Computed values

According to r2SCAN+rVV10, SrCdSb in C2/m, #12 has a density of 5.54 g/cm³, an energy above competing phases of 52 meV/atom and a cohesive energy of 2.83 eV/atom.

According to HSE06, hexavanadium tridecaoxide (V6O13) in C2/m, #12 has a density of 3.95 g/cm³ and an energy above competing phases of 27 meV/atom. Experiment gives it a density of 3.9 g/cm³ (monoclinic).

At the r2SCAN+rVV10 level, HgPt2S3 in P-3m1, #164 shows a density of 10.04 g/cm³, an energy above competing phases of -19 meV/atom, a cohesive energy of 4.15 eV/atom and a states at Fermi level of 0.09 per eV per atom.

At the r2SCAN+rVV10 level, ZrSi2O6 in C2/c, #15 shows a density of 3.53 g/cm³, an energy above competing phases of 72 meV/atom and a cohesive energy of 6.87 eV/atom.

According to r²SCAN, Tm2Hg in Pnma, #62 has a density of 11.52 g/cm³, an energy above competing phases of -83 meV/atom and a states at Fermi level of 0.23 per eV per atom.

At the r2SCAN+rVV10 level, Ti3TaAl2C2 in P3m1, #156 shows a density of 6.03 g/cm³, an energy above competing phases of 1 meV/atom, a cohesive energy of 6.52 eV/atom and a states at Fermi level of 0.34 per eV per atom.

At the r2SCAN+D4 level, C2O in Cmcm shows a density of 3.20 g/cm³ and an energy above competing phases of 442 meV/atom.

At the r2SCAN+rVV10 level, LaMg2Sb2 in P-3m1 shows a density of 4.98 g/cm³, an energy above competing phases of -1 meV/atom, a cohesive energy of 3.55 eV/atom and a states at Fermi level of 0.40 per eV per atom.

At the r2SCAN+rVV10 level, MgZnTeSe in I212121 shows a density of 4.50 g/cm³, an energy above competing phases of 79 meV/atom and a cohesive energy of 3.10 eV/atom.

At the r²SCAN level, CuSi15N32 in R-3, #148 shows a density of 4.39 g/cm³, an energy above competing phases of 429 meV/atom and a cohesive energy of 5.24 eV/atom.

At the r2SCAN+rVV10 level, Al2SnTe in I-42d shows a density of 4.15 g/cm³, an energy above competing phases of 84 meV/atom and a cohesive energy of 3.49 eV/atom.

According to r²SCAN, KAu3In4 in Pnma, #62 has a density of 8.77 g/cm³, an energy above competing phases of 61 meV/atom, a cohesive energy of 2.88 eV/atom and a states at Fermi level of 0.33 per eV per atom.

According to r²SCAN, Mg7In5 in P4/mmm, #123 has a density of 4.56 g/cm³, an energy above competing phases of 11 meV/atom, a cohesive energy of 2.12 eV/atom and a states at Fermi level of 0.38 per eV per atom.

According to r2SCAN+rVV10, CuZn2GaTe4 in I-42m, #121 has a density of 5.83 g/cm³, an energy above competing phases of 5 meV/atom and a cohesive energy of 2.97 eV/atom.

At the r²SCAN level, LiPt7 in Fm-3m shows a density of 19.24 g/cm³, an energy above competing phases of -36 meV/atom, a cohesive energy of 5.42 eV/atom and a states at Fermi level of 1.10 per eV per atom.

According to r²SCAN, BaTaO3 in Pm-3m, #221 has a density of 8.88 g/cm³, an energy above competing phases of 40 meV/atom, a cohesive energy of 6.85 eV/atom and a states at Fermi level of 0.23 per eV per atom.

According to r²SCAN, LaCoGe in P4/nmm, #129 has a density of 7.07 g/cm³, an energy above competing phases of 37 meV/atom, a cohesive energy of 4.78 eV/atom and a states at Fermi level of 0.43 per eV per atom.

At the r2SCAN+rVV10 level, RhB26N27 in Cm, #8 shows a density of 2.65 g/cm³, an energy above competing phases of 73 meV/atom and a cohesive energy of 6.83 eV/atom.

At the r²SCAN level, ReBe16Sn7Ge8As32 in P-4, #81 shows a density of 5.15 g/cm³, an energy above competing phases of 45 meV/atom, a cohesive energy of 3.55 eV/atom and a states at Fermi level of 0.00 per eV per atom.

According to r²SCAN, K3IrO4 in I4/mmm, #139 has a density of 4.42 g/cm³, an energy above competing phases of -40 meV/atom and a cohesive energy of 4.02 eV/atom.

According to r²SCAN, FePd15Cu4 in P4/mmm has a density of 11.15 g/cm³, an energy above competing phases of 16 meV/atom, a cohesive energy of 4.17 eV/atom and a states at Fermi level of 0.97 per eV per atom.

At the r2SCAN+U level, Ni8Co3Sn(PO4)8 in P1 shows a density of 4.31 g/cm³ and an energy above competing phases of 35 meV/atom.

At the r²SCAN level, BiTa63N64 in Fm-3m, #225 shows a density of 15.02 g/cm³, an energy above competing phases of 401 meV/atom, a cohesive energy of 7.27 eV/atom and a states at Fermi level of 0.28 per eV per atom.

At the r2SCAN+rVV10 level, LiAgTiF6 in P-31c, #163 shows a density of 3.97 g/cm³, an energy above competing phases of 16 meV/atom and a cohesive energy of 4.73 eV/atom.